Calculated properties

According to RPBE, rhombohedral NbLiO$_3$ (R3c) (LiNbO3-type structure, in biaxial tension in (11-20), equal strains in the plane, free along its normal) (remark: past the first instability in r2SCAN) has an average biaxial true stress at 8% equibiaxial strain of 7.77 GPa and an average biaxial true stress at 10% equibiaxial strain of 8.50 GPa. At the PBEsol on HSE06 geometries level, Hf on Zr's site next to Ti on Zr's site in monoclinic ZrO2 (P21/c) (charge -1, spin 1/2, about C1 symmetry, nucleus: O with 3 Zr at 2.14 to 2.25 Å and 1 Ti at 2.20 Å, 2.2 Å from the atom with the most spin) shows an isotropic part of the ¹⁷O hyperfine tensor of 2.60 MHz, a uniaxial hyperfine constant b of the oxygen-17 nucleus (A∥ = a + 2b) of -1.56 MHz, a ¹⁷O NQCC of -0.61 MHz and a Voronoi spin population of the atom of 0.011 electrons. At the HSE06 hybrid DFT level, a N interstitial (N$_\text{i}$) in monoclinic ZnGaInO$_4$ (P2/m) (Ga and Zn ordered in rows, charge 0, spin 1/2, about Cs symmetry, nucleus: In with 6 O at 2.11 to 2.26 Å, 2.93 Å from the atom with the most spin, mean of 2 alike) (remark: the isotropic part lacks core polarization) shows an isotropic part of the ¹¹⁵In hyperfine interaction of 127 MHz and a ¹¹⁵In dipolar hyperfine coupling T (A∥ = A$_{iso}$ + 2T) of 7.99 MHz. According to DD-r²SCAN, Cd on Sn's site in rutile SnO2 (P42/mnm) (net spin 1 μB at charge -1 and 0 μB at charge -2) (remark: such barriers missed their lab check, and real ones can be far lower) has a classical electron trapping barrier from configuration-coordinate potential energy curves, defect charge -1 before capture of 0.78 eV, a Marcus barrier for conduction-band electron capture by the -1 charge state of 0.96 eV and a Marcus activation energy for hole capture by the defect in charge state -2 of 0.42 eV. According to RPBE, N diffusion in fcc Cu along the Σ3 (112) symmetric tilt grain boundary with tilt axis [1-10] (remark: the same calculation in r2SCAN missed its lab check) has a solute segregation energy from the preferred site in bulk copper (negative for binding) of -0.29 eV. At the B2GP-PLYP-D3(BJ)//ωB97X-D3(BJ) level, the gas-phase dissociative ionization e⁻ + MgCp(OSiMe3) → Mg(OSiMe3)⁺ (rearranged) + Cp + 2 e⁻ (remark: not checked against measurements) shows a thermodynamic threshold energy at 0 K of 10.65 eV. According to r2SCAN meta-GGA, cubic RuSi (Pm-3m) (in tension along [210], other stresses relaxed) (remark: past the first instability in r2SCAN) has a d$_{min}$(Ru–Ru) at peak stress (neighbor pairs of the unstrained lattice) of 2.85 Å, a longest Ru–Ru bond length at peak stress (bonds as defined in the unstrained crystal) of 3.32 Å, a d$_{min}$(Si–Si) at peak stress (neighbor pairs of the unstrained lattice) of 2.85 Å, a longest Si–Si bond length at peak stress (bonds as defined in the unstrained crystal) of 3.32 Å, a d$_{min}$(Ru–Si) at peak stress (neighbor pairs of the unstrained lattice) of 2.43 Å and a length of the longest original Ru–Si bond at the stress maximum of 2.83 Å. At the rev-vdW-DF2 level, Ti(CH$_3$)$_2$* + H* → Ti(CH$_3$)* + CH$_4$* on Ti$_5$Si$_3$(0001) (Si/Ti termination) (remark: this method missed its lab check; the program warned about an electronic state; only an estimate, as no saddle converged) shows an activation energy relative to the separately adsorbed reactants of 1.90 eV. At the r²SCAN on r²SCAN+rVV10 geometries level, a surface O atom (bonded to 2 H and Hf; donating an H bond to Cl; 0.2 Å above the adsorbate-free surface's top heavy atom) beside reacted HCl (split into Cl (on Hf) and H (on O)) on hydroxylated monoclinic HfO2(-111), with 2.3 terminal OH, 2.3 bridging OH and 2.3 H2O per nm² (coverage 0.76 per nm²) (remark: other products may be lower) shows a Bader effective charge of oxygen in the ground state of -1.33 e and a Bader charge on O in the core-hole state, including the charge of the hole of -0.88 e. At the r2SCAN meta-GGA level, an In atom (bonded to 6 O; 2.68 Å from the defect) at interstitial H (charge -1; as a hydroxyl; nearest metals In at 2.6 Å, In at 2.6 Å, In at 2.7 Å, Ga at 3.1 Å and In at 3.1 Å) in amorphous 4:1:1 indium-gallium-zinc oxide (remark: not checked against measurements; a learned potential made the glass; metals trap two of the electrons, and in HSE06 such forms are almost never as stable as charge +1; includes a lasting rearrangement of the glass; without the cell's charged background, about 0.2 eV higher per unit of positive charge; with the core hole its sign may differ) shows an initial-state In 1s core-level shift (CLS) from the mean In binding energy in the defect-free film of -0.01 eV and an initial-state indium 1s core-electron binding energy minus that of the same atom without the defect of 0.17 eV. At the TASK on r²SCAN+rVV10 geometries level, a shorted capacitor of tetragonal (P4mm) KNbO3 (001) between Rh(001) electrodes (16 cation planes thick, ending in NbO2 below and KO above, fcc Rh strained to fit the film, abrupt single-domain model, polarized toward the top interface) (remark: not checked against measurements; sensitive to the k-mesh; a band edge is near the Fermi level in r2SCAN+rVV10, so carriers may spill into the film) shows an out-of-plane internal field E$_{int}$ in the film (positive if parallel to the polarization) of -0.6 MV/cm. According to r²SCAN with a full core hole, an O atom (neighbours Zn at 1.93 Å (which has 4 O), Zn at 2.05 Å (4 O), Zn at 2.05 Å (4 O), Zn at 2.10 Å (5 O)) in amorphous ternary oxide containing indium and zinc in a mole ratio of 1 to 2 (defect-free, quenched sample 3, rearranged to a lower form, 1 eV broadening, energy scale calibrated to ZnO's measured peak) (remark: such values missed their lab check; a learned potential made the glass) has an oxygen K-edge photoabsorption onset (defined by σ reaching 0.25 Mb) of 531.69 eV, a spectral centroid E$_c$ of the oxygen K-edge absorption in the range 528 to 548 eV of 538.69 eV, a photon energy of the 1st of 2 absorption maxima at the oxygen K edge of 534.1 eV and an energy of the 2nd of 2 peaks in the O K-edge XANES of 546.2 eV. According to r²SCAN on HSE06 geometries, the Be–Be complex (Be$_\text{C}$–Be$_\text{C}$) in cubic diamond (C) (charge +1, spin 1/2, about Cs symmetry, nucleus: C with 3 C at 1.50 to 1.53 Å and 1 Be at 1.86 Å, 2.71 Å from the atom with the most spin, mean of 2 alike) (remark: in a test radical the isotropic part was over 25% off the all-electron value) has an isotropic HFCC for ¹³C of 35.2 MHz and a b(¹³C) (where A∥ = a + 2b) of 11.8 MHz. At the HSE06 on r²SCAN geometries level, an O atom (bonded to 2 Ga and 1 Zn; 3.51 Å from the defect) at an O vacancy (charge +2; the missing O was bonded to 3 Ga; nearest metals Ga at 2.5 Å, Ga at 3.3 Å, Zn at 3.3 Å, Zn at 3.4 Å and Ga at 3.5 Å) in amorphous Ga-Zn oxide (Ga:Zn = 2:1) (remark: such values missed their lab check; a learned potential made the glass; includes a lasting rearrangement of the glass) shows a ¹⁷O NMR quadrupolar coupling parameter C_Q of 6.22 MHz. At the RPBE level, the (40-43) TB in WC-type TaN (remark: not checked against measurements; a lower structure may exist) shows a grain-boundary energy, γ$_{GB}$ of 2.288 J/m². According to r²SCAN with semicore states, a Ga atom (bonded to 4 O at 1.83 to 1.89 Å) (the higher in coupling of 2 such) in amorphous In-Ga oxide (In:Ga = 1:1) (defect-free, quenched sample 8) (remark: such values missed their lab check; a learned potential made the glass) has a ⁷¹Ga quadrupolar coupling constant C_Q of -15.9 MHz. At the PBEsol on r²SCAN geometries level, an additional platinum atom in the amorphous Ru$_{50}$Ti$_{50}$ matrix (relaxed from the largest voids, mean over sites) (remark: not checked against measurements; a learned potential made the glass; the glass settled further at some sites) shows an incorporation energy with respect to bulk Pt of -0.95 eV. According to r²SCAN+rVV10, an N atom (in C6H18N3Sn; bonded to 2 C and Sn) of the adsorbed product of the step Sn(NMe2)4 → Sn(NMe2)3* + NMe2* on bare Ge(100) slab with p(2×2) dimer buckling (coverage 0.78 per nm²) (remark: the product may have lower forms) has a r(N-C) of 1.45 Å, a r(N-Sn) of 2.05 Å and a z − z(top heavy atom of the adsorbate-free surface) of 3.6 Å. According to DD-PBE0 on HSE06 geometries, a Mn dopant on a Hf site (Mn$_\text{Hf}$) in ZrHfO$_4$ (Pc) (polar orthorhombic phase, Hf and Zr in alternate (001) planes, charge -1, spin 2, about C1 symmetry, nucleus: Zr with 7 O at 2.04 to 2.25 Å, 3.37 Å from the atom with the most spin) (remark: hardly checked against measurements for such a metal; the isotropic part lacks core polarization) has a ⁹¹Zr dipolar hyperfine term T (A∥ = a$_{iso}$ + 2T) of -0.28 MHz. According to r²SCAN-D4 on a saddle from the learned potential OrbMol-v2, the gas-phase ligand exchange Ni(Me-amd)2 + BH3 → NiH(Me-amd) + BH2N(C(CH3)(NCH3))(CH3) (Me-amd: N,N'-dimethylacetamidinate) (remark: not checked against measurements; DFT didn't confirm this saddle) has an electronic energy of the transition state for step 2 of 2 with respect to the separated reactants, triplet pathway of -56.7 kJ mol⁻¹. According to r²SCAN on r²SCAN+rVV10 geometries, a surface Rh atom (bonded to H and 9 Rh; level with the adsorbate-free surface's top heavy atom; one of 2 alike) beside the adsorbed product of the step OMe* → H2C=O* + H* (earlier: OMe is adsorbed alone) on bare Rh(111) (coverage 1.01 per nm²) (remark: the product may have lower forms) has a Bader effective charge of rhodium in the ground state of -0.01 e and a Bader charge on Rh in the core-hole state, including the charge of the hole of -0.13 e. At the PBEsol in Quantum ESPRESSO on r²SCAN+rVV10 geometries level, a shorted capacitor of tetragonal (P4mm) BaTiO3 (001) between Ni-ended NiAl(001) electrodes (17 cation planes thick, ending in TiO2, CsCl-type NiAl strained to fit the film, abrupt single-domain model) (remark: not checked against measurements; carriers spilled into the film in r2SCAN+rVV10, so barriers and fields reflect a pinned band edge, not the interface) shows an out-of-plane internal field E$_{int}$ in the film (positive if parallel to the polarization) of -1.0 MV/cm. At the rev-vdW-DF2 level, the sublimation Fe2(ptac)4(OEt)2(s) → Fe2(ptac)4(OEt)2(g) (molecular crystal, space group P-1, 1 formula unit per primitive cell) (remark: this method missed its lab check on differences between like compounds; this functional's sublimation energies depend on the pseudopotentials) shows a static-lattice sublimation energy of 176.2 kJ mol⁻¹, an estimated sublimation enthalpy ΔH$_{sub}$ at 298 K (static ΔE$_{sub}$ − 2RT) of 171.3 kJ mol⁻¹, a negative of the intermolecular contribution to the lattice energy (−U$_{inter}$) of 189.6 kJ mol⁻¹ and a single-molecule energy change on optimisation in vacuo from the solid-state geometry of -13.4 kJ mol⁻¹. According to RPBE//rev-vdW-DF2, the reaction SiH3Cl* → SiH3* + Cl* on Si-terminated tetragonal MoSi2(112) precovered with 1.8 C6H6 per nm² (1.65 nm² cell) (remark: an adsorbed state may be short-lived) has a reverse barrier height, E$_b$,rev, from products at infinite separation on the surface of 1.57 eV. At the HSE06 hybrid DFT level, a Nb dopant on a Ga site (Nb$_\text{Ga}$) in beta-Ga$_2$O$_3$ (charge +1, spin 1/2, on the Ga site with 6 O at a mean 2.00 Å, about Cs symmetry, nucleus: O with 2 Ga at 1.88 Å and 1 Nb at 1.97 Å, 1.97 Å from the atom with the most spin) shows a ¹⁷O principal hyperfine coupling constant (smallest in magnitude) of 0.92 MHz, an intermediate-magnitude principal value of the ¹⁷O hyperfine tensor of 2.65 MHz, a principal component of A(¹⁷O) with the largest absolute value of 5.20 MHz and a core spin-polarisation contribution to A$_{iso}$(¹⁷O) of -1.94 MHz. At the RPBE//rev-vdW-DF2 level, the splitting of surface-bound SiHCl$_3$ into surface-bound SiHCl$_2$ and Cl on the Co/Si-terminated (100) face of CoSi already carrying 13.7 adsorbed silicon atoms per square nanometer (1.17 nm² cell) (remark: the saddle is mainly another motion than the bond's breaking) shows a reverse barrier height, E$_b$,rev, from products at infinite separation on the surface of 2.24 eV and a TS energy vs. gas-phase reactant of 1.18 eV. According to rev-vdW-DF2 with HSE06 band edges, a Cd dopant on a B site (Cd$_\text{B}$) in cubic BAs (with the pure elements as reservoirs) (remark: not converged with the cell's size; not checked against measurements) has a formation energy with the Fermi level at midgap of 3.61 eV and a thermodynamically stable charge state at E$_F$ = E$_{VBM}$ + E$_g$/2 of -1 e. According to DFT (PBEsol), the band of the symmetric Ti-N stretch of N bonded to two C and Ti (one mode per cell) at the reacting site after the step Ti(NMe2)4 → Ti(NMe2)3* + NMe2* on p(2×2)-O on Ru(0001) at a quarter monolayer in hcp hollows (1.0 nm² cell) (remark: the product may have lower forms) has a mean bond length ⟨r⟩ of the stretching bonds of 1.936 Å. At the r²SCAN+rVV10 level, the ligand transfer F* + BCl3 → Cl* + BFCl2, which hands Cl to a top Al atom (originally bonded to 3 N and 3 F) on AlN(0001) with F:Al(top) = 3:4 (1.33 nm² cell) (remark: the polar slab has an unscreened field) shows an interatomic Cl-Al distance in the activated complex (bond made by the reaction) of 2.16 Å, an interatomic B-F distance in the activated complex (bond made by the reaction) of 1.38 Å, a B-Cl separation at the saddle point (bond broken in the reaction) of 2.84 Å, a F–Al distance at the saddle point, shorter of two bonds broken by the reaction of 1.93 Å, a r‡(F-Al), longer of two cleaved bonds of 3.51 Å and an ω$_{imag}$ at the TS, lower bound on its absolute value of 72 cm^-1. At the r2SCAN meta-GGA level, the vacancy–Al complex (V$_\text{N}$–Al$_\text{Si}$) in beta-Si$_3$N$_4$ (P6$_3$/m) (on the N site with 3 Si neighbours at a mean 1.73 Å, net spin 1 μB at charge +1 and 0 μB at charge 0) (remark: one charge is never the lowest (negative U); one charge would lose its carrier to a band) shows a ΔQ (+1/0) of 2.82 amu^½ Å and a maximum ionic displacement between the +1 and 0 charge states of 0.28 Å. According to ωB97M-V/SMD//B3LYP-D4, Int-2 in the breaking of the silicon–nitrogen bond of SiF$_3$–NHSi(NH$_2$)$_3$ (cluster model for silicon nitride) by aqueous HF with H$_3$O⁺ (3 further explicit waters, etchant at 1 mol/L, its parts already together, associative path; at this point: adduct) has a Si-N Wiberg bond order (bond to the leaving group) of 0.47, an intrinsic atomic orbital partial charge on the central silicon atom of 2.07 e and an IAO charge on the leaving N of -0.98 e. At the HSE06-D3(BJ)//r²SCAN+rVV10 level, the etch step (*Si)CH3 + *Si-H → *Si-*Si + CH4(g) (CH4 leaving, with a neighbour's H; once the site has reacted with 2 H2) on (000-1) face of 4H-SiC with one hydrogen atom bonded to every surface carbon atom (0.98 nm² cell) (remark: r2SCAN+rVV10 missed its lab check on desorption; may include the relief of strain in an etched pit; on the hexagonally stacked one of this polytype's two terraces; other bonds change too) shows a reaction energy E$_{rxn}$ with the separated products as the final state of -0.65 eV and an E$_{des}$ of the gaseous product of 0.19 eV.